Simulation summary

Calculations on wurtzite-structure AlN containing 8.33 at.% magnesium and 8.33 at.% titanium relative to total cations ((0001) film at +3% biaxial strain, one quasi-random Al40Mg4Ti4N48 cell) with GGA-PBEsol (remark: the same calculation in r2SCAN+rVV10 missed its lab check) yield a thickness-mode electromechanical coupling coefficient kt² of 26.9 %. Calculations on Ir on Au(100) in pseudomorphic registry with rev-vdW-DF2 (remark: the same calculation in r2SCAN+rVV10 missed its lab check on wetting) yield an incremental formation energy per atom of layer 1 vs. unstrained bulk metal (negative values indicate wetting) of 2.00 eV, a film growth energy per atom for monolayer 2, referenced to the relaxed bulk metal of -0.37 eV, a film growth energy per atom for monolayer 3, referenced to the relaxed bulk metal of 0.28 eV, an energy per unit area to cover the bare substrate with one monolayer taken from the bulk metal of 3.76 J/m², an average energy per atom to desorb the whole first monolayer as free atoms of 5.71 eV and an overlayer-to-subsurface energy difference per atom, E_sub − E_surf, for the first ML capped by one substrate layer of -0.78 eV. Calculations on perovskite BaTiO₃ with 1 Ti replaced by Sn in a supercell of 8 formula units (stress-free, space group R3m) with r2SCAN+rVV10 (remark: not checked against measurements) yield an O-projected weight of the valence band edge of 0.99, a normalised weight w_Ti at the conduction band edge of 0.88 and a normalised weight w_O at the conduction band edge of 0.10. Calculations on GaCl3 adsorbed on Si0.5Ge0.5(100)-(2×1), with one H on each dimer atom (coverage 0.82 per nm², intact) with r2SCAN+rVV10 (remark: not checked against measurements; one random arrangement of the alloy; counts from the monomer, though the vapour can be largely dimers; at best metastable, as a reacted form is lower in r2SCAN+rVV10) yield an E_slab+ads − E_slab − E_ads,free of -0.77 eV. Calculations on the gas-phase reaction TaI3 → TaI2 + I with optB88-vdW//PBE0-D3(BJ) (remark: not checked against measurements; a ground state's spin is unsure) yield a ΔH_rxn at 298 K of 325.4 kJ/mol. Calculations on a near-interface O dangling bond bonded to three Hf for a-HfO₂ on 1L-WS₂ (1.9 Å into the amorphous HfO2 from interface 1, Fermi level at the VBM of monolayer WS2, against H2 molecules) with HISS (remark: one site in one model; not checked against measurements) yield an E_form(q = 0) with respect to the H-passivated site of 2.90 eV and an E_form(q = -1) with respect to the H-passivated site of 2.41 eV. Calculations on a Ga atom (bonded to 4 O; 3.76 Å from the defect) at interstitial H (charge -1; as H on metal; nearest metals Zn at 1.5 Å, Ga at 2.1 Å, In at 2.6 Å, In at 3.2 Å and Ga at 3.5 Å) in amorphous In-Ga-Zn-O (In:Ga:Zn = 2:1:1) with r²SCAN (remark: not checked against measurements; a learned potential made the glass; usually not the lowest form at this charge; without the cell's charged background, about 0.2 eV higher per unit of positive charge; with the core hole its sign may differ) yield a Ga 1s binding energy shift without final-state effects, relative to the Ga average in the defect-free film of -0.04 eV and an initial-state chemical shift of the Ga 1s XPS binding energy from the same atom's defect-free value of 0.00 eV. Calculations on the (B_Si–N_O) defect complex in low quartz (SiO₂) (charge 0, spin 1, about C1 symmetry, nucleus: O with 1 B at 1.43 Å and 1 Si at 1.61 Å, 2.34 Å from the atom with the most spin) with r2SCAN on HSE06 geometries (remark: the ground state is unsure; HSE06, which gave the structure, may spread the hole too far; in a test radical the isotropic part was over 25% off the all-electron value) yield a Fermi contact hyperfine coupling a_iso of ¹⁷O of -17.2 MHz and a ¹⁷O dipolar hyperfine coupling T (A∥ = a_iso + 2T) of -10.2 MHz. Calculations on the reaction Si-O + H2O → Si-OH + H-O of one molecule with one Si-O bond in Zn₂SiO₄ (amorphous) (at one 1.62 Å bond picked for a low transition state, with the attacked Si bonded to 4 O, and the leaving O to 1 Si and 2 Zn at angles of 95° and 142° to the bond) with r2SCAN+rVV10 (remark: barely checked against measurements; a learned potential made the glass; other bonds change too; probably about 0.2 eV too low, to judge by coupled cluster on molecules; the search is unsure in glasses with a metal; the attacked bond doesn't fully break; includes a lasting rearrangement of the glass) yield a reaction barrier measured from the free molecule and the empty glass of -0.24 eV. With transition-state theory on r2SCAN+rVV10, we obtain for the reaction HfCp2Cl2 → Hf(C5H5)2Cl* + Cl* (HfCp2Cl2 = dichlorobis(cyclopentadienyl)hafnium) on amorphous HfO₂ with 6.7×10¹⁴ OH/cm² (1.19 nm² cell, gas at 10 Pa) (remark: this method missed its lab check on sticking probabilities; a lower path may exist; one patch of a glass that a learned potential made; the product can fall back, so it assumes a further step that takes 1 s) a log10 of the net rate per site in s⁻¹ at 150 °C, ignoring competing reactions of 0.3, a log10 of the net rate per site in s⁻¹ at 250 °C, ignoring competing reactions of -1.7, a log10 of the net rate per site in s⁻¹ at 350 °C, ignoring competing reactions of -3.8 and a log10 of the net rate per site in s⁻¹ at 450 °C, ignoring competing reactions of -5.3. Calculations on an O atom (neighbours In at 2.05 Å (which has 4 O), Zn at 2.06 Å (4 O), In at 2.16 Å (5 O), In at 2.38 Å (6 O); 2.68 Å from the defect) at interstitial H (charge 0; as H on metal; nearest metals Zn at 1.7 Å, Ga at 3.0 Å, Zn at 3.4 Å, In at 3.4 Å and In at 3.5 Å) in amorphous In-Ga-Zn-O (In:Ga:Zn = 2:1:2) with r²SCAN (remark: a learned potential made the glass; the structure isn't a minimum in HSE06; this form is never the stable one in HSE06) yield a s contribution to the local spin moment in the PAW sphere of 0.004 electrons and a l = 1 projected spin population in the atom's PAW augmentation sphere of 0.075 electrons. With r2SCAN ΔSCF, we obtain for Al on Ga's site next to interstitial O in beta-Ga2O3 (space group C2/m) (charge -2, on the Ga site with 6 O at 1.94 to 2.08 Å, atom: Al with 6 O at 1.76 to 1.98 Å, part of the defect) (remark: such values missed their lab check, which had only other elements) a ΔEB(Al 2p) relative to Al_Ga (q = 0) of -1.08 eV, an initial-state component of the Al 2p XPS chemical shift, referenced to aluminum substituting for gallium in the 0 charge state of -1.08 eV and a final-state screening term in ΔEB(Al 2p) relative to Al_Ga(q = 0) of 0.00 eV. With r2SCAN+rVV10, we obtain for wurtzite-type Al₀.₆₇Sc₀.₃₃N with yttrium substituted on 4.17% of the cation sites (stress-free, one quasi-random Al30Sc16Y2N48 cell, single domain) (remark: this method missed its lab check) a piezoelectric tensor component d33 of 26.3 pm/V, a piezoelectric tensor component d31 of -9.5 pm/V, a piezoelectric tensor component d15 of -2.4 pm/V and a film piezoelectric modulus d33,f under substrate clamping, along c of 13.38 pm/V. With HSE, we obtain for the (Zn_Si–Cuᵢ) defect complex in Si-I (charge 0, spin 1/2, about Cs symmetry, nucleus: Si with 4 Si at 2.36 to 2.37 Å, 2.36 Å from the atom with the most spin, mean of 2 alike) a net spin within the atom's Voronoi cell of 0.033 electrons, an atomic s spin population ρs (PAW sphere) of 0.001 electrons, a local p-channel spin population (PAW-sphere projection) of 0.011 electrons and a d contribution to the site's PAW-sphere spin magnetisation of 0.003 electrons. With HSE06 on r2SCAN geometries, we obtain for ZnO (P63mc) with Ge on 2.78% of the Zn sites (1.2×10²¹ cm⁻³) (periodic array of neutral dopants, at the undoped r2SCAN lattice, no spin-orbit coupling) (remark: this method missed its lab check) a theoretical Δ(EC − EV) of the pristine host with the same density n of jellium-compensated electrons of -0.243 eV, an optical bandgap increase of the undoped host with as many excess electrons in a homogeneous neutralizing background of 1.733 eV, a m*e,opt of the undoped host at matched carrier density with jellium compensation of 0.514 m_e and an unscreened plasma energy ħω_p of the undoped host at the same electron density in jellium of 2.51 eV. Calculations on the reaction O-H* + MoO2Br2 → O-MoOBr2(OH)* on β-Si₃N₄(0001) surface with OH and NH densities of 6.0 and 6.0 nm⁻², respectively (1.50 nm² cell, gas at 10 Pa) with transition-state theory on r2SCAN+rVV10 (remark: this method missed its lab check on sticking probabilities; a lower path may exist; the product can fall back, so it assumes a further step that takes 1 s; the slab has a lower form; with estimated vibrations) yield a log10 of the net rate per site in s⁻¹ at 150 °C, ignoring competing reactions of -6.7, a log10 of the net rate per site in s⁻¹ at 250 °C, ignoring competing reactions of -7.8, a log10 of the net rate per site in s⁻¹ at 350 °C, ignoring competing reactions of -8.7 and a log10 of the net rate per site in s⁻¹ at 450 °C, ignoring competing reactions of -9.4.